Calculations on an additional atom of niobium in AlTa2C (P63/mmc, no. 194) (having taken the site of one Al, which it pushed off) with r²SCAN yield a magnetic moment on the Nb atom of 0 μ_B, a trace of the relaxation volume tensor of 17.2 Å^3, a d_min(Nb-Al) of 2.81 Å and a d_min(Nb-Ta) of 2.90 Å.